Compound, Space group, Case, Method, Remark, Result
NiO, R-3m, "Sb substituting for Ni, 1 in 14", PBE, -, lattice parameter a 3.021 Å; unit-cell parameter c 7.349 Å; mean dopant-site bond length (CN = 6) 2.270 Å; ΔV_atom/V_atom 5.187 %
trigonal GeSi3C3Sn, "P3m1, No. 156", "neutral Si vacancy defect (site 3 of 3), pure-element reservoirs, 32-atom supercell", optB86b-vdW, doubtful: it includes the strain energy of another functional's geometry, formation enthalpy 3.77 eV
rhombohedral ordered Ge0.1Si0.9, "R3m, No. 160", "As atom occupying a Si lattice site (site 9 of 9), 1 out of 36", r2SCAN, doubtful: it includes the strain energy of another functional's geometry, substitution energy E_sub 0.43 eV
Bi2Te3, -, "Br substituting for Te (3-fold site) in a sheet, 16.7% Br", PBE+D3(BJ), -, calculated max. energy gap near E_F 0.694 eV; calculated gap between the highest occupied and lowest unoccupied levels 0.000 eV
(100)-oriented tetragonal RuCuAl4 surface, "P4/nmm, No. 129", 10.3 Å slab, PBE, -, average nearest-neighbor distance ⟨d_NN⟩ 2.488 Å; distance between the top and bottom atomic planes of the slab 8.468 Å; shortest nearest-neighbor distance 2.446 Å
orthorhombic LiAg2Br3, "Cmmm, No. 65", -, PBEsol, -, V/N 22.4 Å³/atom
(10-10)-oriented trigonal ordered CsMg0.5Cd0.5Br3 surface, "P-3m1, No. 164", 13.1 Å slab, LDA, -, ionisation energy 6.03 eV
Zr4Al2CN, P-3m1, "O substituting for C, 1 in 4", PBEsol, -, density of electronic states g(E) within roughly 0.4 eV on either side of the Fermi level 0.382 states/eV per atom